Calculated properties

DFT-r2SCAN predicts that O13W3Zn7 (P1, No. 1) (no spin) has a formation energy of -1.7 eV per atom.

r²SCAN+rVV10 predicts that CuHgSbSe3 (P213) has a volume of 28 Å³ per atom.

r²SCAN+rVV10 predicts that Mn3Se5Si (P2221, No. 17) has a largest atomic moment of 4.24 μB, a magnetisation of 0.00 T and a lead of parallel spins over the best other order of -144 meV per magnetic atom.

DFT-r2SCAN predicts that As3Au5CaNi (Pm, No. 6) (no spin) has a volume of 19 Å³ per atom.

r²SCAN+DMFT at 600 K with a fixed double counting, paramagnetic gives Be2Co3V (Cmcm, No. 63) (double counting: fixed, bands: r2scan, kelvin: 600) a paramagnet's gap by DMFT of 0.0 eV and a mass enhancement by DMFT of 1.30.

r²SCAN+rVV10 predicts that BiCuO6V (P21/m, No. 11) (remark: the magnetic order is undecided) has a net magnetic moment of 0.1 μB per atom.

DFT-r2SCAN predicts that H3NiPd11Tl4 (Pmmm, No. 47) has a shear modulus of 49 GPa and a Young's modulus of 131 GPa.

DFT-r2SCAN predicts that CoSbTe (Pmn21, No. 31) has a formation energy of -0.2 eV per atom.

r²SCAN+rVV10 gives MgSe6Ti3 (C2/m, No. 12) (remark: the magnetic order is undecided) a net magnetic moment of 0.0 μB per atom.

r²SCAN+rVV10 gives BBi (P-3m1, No. 164) a net magnetic moment of 0.0 μB per atom.

DFT-r2SCAN predicts that Cu3HfO5 (P21) has a density of 7.68 g/cm³, an energy above competing phases of 40 meV/atom and a cohesive energy of 5.32 eV/atom.

DFT-r2SCAN predicts that AlMo2N5 (P-1) has a largest atomic moment of 1.11 μB, a magnetisation of 0.00 T and a size of the spin polarisation at Fermi level of 0.00 %.

DFT-r2SCAN predicts that Co3Ga (P4/mmm, No. 123) has a volume of 12 Å³ per atom.

DFT-r2SCAN gives MnMo6NbS16 (P-6m2, No. 187) (remark: the magnetic order is undecided) a net magnetic moment of 0.0 μB per atom.

r²SCAN+rVV10 predicts that InReS3 (I-4m2) has a density of 5.93 g/cm³, an energy above competing phases of 138 meV/atom and a cohesive energy of 4.52 eV/atom.

DFT-r2SCAN predicts that Mg2Al4ZrSiN8 (P1) has a computed band gap of 3.9 eV.

r²SCAN+rVV10 predicts that a (001) slab of C3N (C2/m, No. 12) has a surface energy of 0.2 J/m².

DFT-r2SCAN predicts that ClO3SbTe (R32, No. 155) has a computed band gap of 3.2 eV.

r²SCAN+U predicts that Cu3InMnO6Sn (C2, No. 5) (remark: the magnetic order is undecided) has a net magnetic moment of 0.0 μB per atom.

DFT-r2SCAN predicts that Ni4O15Sr8 (C2/m, No. 12) has a formation energy of -2.3 eV per atom.

DFT-r2SCAN gives GeZr2 (Fddd, No. 70) a formation energy of -0.8 eV per atom.

DFT-r2SCAN gives Ba2LaNb4O15Ru (P4/mbm, No. 127) a density of 5.97 g/cm³, an energy above competing phases of 38 meV/atom, a cohesive energy of 6.55 eV/atom and a states at Fermi level of 0.10 per eV per atom.

DFT-r2SCAN gives LiMnTe2 (Pnnm, No. 58) a largest atomic moment of 4.11 μB, a magnetisation of 0.48 T, a size of the spin polarisation at Fermi level of 94 % and a lead of parallel spins over the best other order of 70 meV per magnetic atom.

DFT-r2SCAN gives LiFeAlH6 (P31c) a formation energy of -0.2 eV per atom.